Calculated properties

formula & space group & system & theory & remark & result \\
\hline
the reaction HCHO* → HCO* + H* on Rh(111) & - & - & optB88-vdW//rev-vdW-DF2 & not checked against measurements & ΔE of reaction with adsorbates at infinite separation -0.43 eV \\
an isolated pair of neutral Cd and I atoms & - & lowest electronic state found, relative to the separate atoms & scalar-relativistic LDA & not checked against measurements & interaction energy at a separation of 0.8 Å 713.6 eV; interaction energy at a separation of 0.9 Å 455.2 eV; interaction energy at a separation of 1 Å 288.2 eV; interaction energy at a separation of 1.1 Å 182.9 eV; interaction energy at a separation of 1.2 Å 117.1 eV; interaction energy at a separation of 1.3 Å 75.88 eV \\
gallium-doped Hf$_{0.5}$Zr$_{0.5}$O$_{2}$ in the polar Pca2_1 phase, Ga on 6.25% of cation sites with compensating V_O on 1.56% of O sites & - & (001) layer strained biaxially by -3%, random alloy modelled by a single Hf$_{15}$Zr$_{15}$Ga$_{2}$O$_{63}$ SQS, no domain walls, long axis as 1 and polarization direction as 3, fluorite taken as the nonpolar reference & r2SCAN+rVV10 & not checked against measurements; functionals disagree widely & effective piezoelectric coefficient d$_{33}$,f of a clamped film along the film normal -0.06 pm/V \\
reaction Al(CF$_{3}$)$_{2}$(g) + e⁻ → Al(CF$_{3}$)⁺(g) + CF$_{3}$⁻(g) + e⁻ & - & - & B2GP-PLYP-D3(BJ)//ωB97X-D3(BJ) & not checked against measurements & thermochemical onset at 0 K 8.55 eV \\
amorphous SiO$_{2}$ with 4.1 OH/nm² & - & reaction pyrrole → NC4H4* + H* (by N-H scission, opening one of the surface's Si-O bonds), 1.45 nm² surface unit cell, gas-phase pressure of 10 Pa & transition-state theory on ωB97M-V//r2SCAN+rVV10 & r2SCAN+rVV10 missed its lab check on sticking probabilities; one patch of a glass that a learned potential made; the adsorbed and transition states count from slightly different forms of the surface; the slab has a lower form; with estimated vibrations & log10 of the surface reaction rate constant relative to the adsorbed state, k in s⁻¹, T = 250 °C -9.4 \\
C & Fd-3m & under [211] uniaxial tensile stress & DFT (r2SCAN) & - & shortest interatomic distance d(C–C) at the highest stress for pairs that were neighbours before straining 1.53 angstrom; length of the longest original C–C bond at the stress maximum 1.76 angstrom \\
formation of Mo* and cyclo[CCHCHCHCHCH]* from Mo(cyclo[CCHCHCHCHCH])* on the Mo$_{3}$Si(110) surface terminated by Si atoms & - & - & harmonic transition-state theory on optB88-vdW//rev-vdW-DF2 & the same calculation in rev-vdW-DF2 missed its lab check on barriers; no saddle was found on the path & 200 °C forward rate constant, log10(k/s⁻¹) -0.6; 300 °C forward rate constant, log10(k/s⁻¹) 2.0; 400 °C forward rate constant, log10(k/s⁻¹) 3.9; lg(k$_{rev}$/s⁻¹) at 300 °C, site-normalised, unit coverages 13.1 \\
Sr substituting for Hf at the 180° domain wall on (100) in ferroelectric orthorhombic (Pca2_1) HfO$_{2}$ & - & no sign change of the tetragonal X$_{2}$⁻ mode, polar layers in register, net charge -2, defect at fractional position (0, 0, 0) of the nonpolar parent, wall area 51 Å² per defect & r2SCAN on r2SCAN+rVV10 geometries & not checked against measurements; the fixed cell favours places midway through a step; uncorrected for its images' field, which can attract the wall & E$_{b}$ to the domain wall (positive if attractive) 0.183 eV \\
amorphous In-Ga-Zn-O (In:Ga:Zn = 1:3:2) & - & Ga atom (bonded to 4 O; 3.00 Å from the defect) at interstitial H (charge -1; as H on metal; nearest metals Ga at 1.5 Å, Zn at 2.6 Å, Ga at 3.0 Å, Ga at 3.0 Å and Ga at 3.1 Å) & DFT (r2SCAN) & such values missed their lab check; a learned potential made the glass; usually not the lowest form at this charge; the sign means little, as η is near 1 & ⁷¹Ga NMR quadrupolar coupling parameter C_Q -14.3 MHz; asymmetry parameter of the nuclear quadrupole interaction 0.92 \\
polar o-HfO$_{2}$ co-doped on the cation sublattice with Sc (3.12%) and Ta (3.12%) & - & σ = 0, single SQS configuration, Hf$_{30}$ScTaO$_{64}$ & DFT-PBEsol & not checked against measurements & direction-averaged optical permittivity 5.18 \\
Ge & Fd-3m & ordered alloy with B on 1 of 16 Ge sites, neutral Ge15B cell of symmetry F-43m, in tension along [111], other stresses relaxed & DFT (r2SCAN) & - & transverse strain perpendicular to the loading direction and to [1-10] at 1% tensile strain -0.2 %; transverse strain perpendicular to the loading direction and to [1-10] at 2.5% tensile strain -0.4 %; transverse strain perpendicular to the loading direction and to [1-10] at 5% tensile strain -0.8 %; transverse strain perpendicular to the loading direction and to [1-10] at 7.5% tensile strain -1.0 %; transverse strain perpendicular to the loading direction and to [1-10] at 10% tensile strain -1.3 %; transverse strain perpendicular to the loading direction and to [1-10] at 12.5% tensile strain -1.5 % \\
B/P co-doped amorphous silica (3 B and 2 P per 14 Si, Si$_{28}$B$_{6}$P$_{4}$O$_{75}$ supercell) & - & one Ar atom & rev-vdW-DF2 on r2SCAN+rVV10 geometries & not checked against measurements; the glass is a bond-switching model & binding energy at the deepest site in the host (free gas as zero, negative if bound, median across 5 cells) -0.18 eV \\
gaseous RuHF⁺ & - & quartet, cation of: fluorohydridoruthenium & ωB97X-D3(BJ) & - & Hirshfeld atomic charge of Ru 1.06 e; Hirshfeld atomic charge of H 0.05 e; Hirshfeld atomic charge of F -0.11 e; Hirshfeld spin population on the Ru atom 2.71; Hirshfeld spin population on the H atom -0.03; Hirshfeld spin population on the F atom 0.32 \\
HfOsSi & P-62m & r²SCAN geometry & DFT-PBEsol & - & ρλ along the a axis at constant λ 33.0 ×10⁻¹⁶ Ω m²; ρ₀λ product along c (constant mean free path approximation) 6.84 ×10⁻¹⁶ Ω m²; constant-mean-free-path ρλ (harmonic mean over the three principal axes) 14.5 ×10⁻¹⁶ Ω m² \\
amorphous In-Ga-Zn-O (In:Ga:Zn = 2:1:3) & - & O vacancy holding one H (charge +1) & DFT (r2SCAN) & not checked against measurements; a learned potential made the glass; without the cell's charged background, about 0.2 eV higher per unit of positive charge; with the core hole its sign may differ & mean of 6 per-site averages of the initial-state O 1s XPS binding energy shift for oxygen within 4 Å of the defect, with respect to the same atoms in its absence 0.06 eV; initial-state O 1s BE shift (avg. over O within 4 Å of the defect vs. same atoms without it, min. of 6 sites) -0.03 eV; highest of 6 per-site averages of the initial-state O 1s XPS binding energy shift for oxygen within 4 Å of the defect, with respect to the same atoms in its absence 0.14 eV \\
a-Si$_{3}$N$_{4}$ with 4.3 NH$_{2}$/nm² and 4.3 NH/nm² & - & reaction [C5H7O2]* + Ru(dmbd)(CO)3 → [C5H7O2]Ru(dmbd)(CO)2* + CO (Ru(dmbd)(CO)3 = tricarbonyl(2,3-dimethylbutadiene)ruthenium) at a full inhibitor layer of acetylacetone (enol) (bound by Hacac + NH2* → C5H7O2* + NH3; 3.4 per nm²), less one molecule per cell,, 1.16 nm² surface unit cell, gas-phase pressure of 10 Pa & transition-state theory on HSE06-D3(BJ)//r2SCAN+rVV10 & not checked against measurements; an unconfirmed saddle; its edge-sharing tetrahedra may be unusually reactive; one patch of a glass that a learned potential made; the slab has a lower form; with estimated vibrations & activation energy of the reaction from the adsorbed state, from the local Arrhenius slope at 250 °C 1.88 eV; log10 of the surface reaction rate constant relative to the adsorbed state, k in s⁻¹, T = 250 °C -3.9; log k$_{b}$ (base 10, backward reaction, s⁻¹) at 250 °C 6.8; log10 of the reaction probability at 250 °C -16.7 \\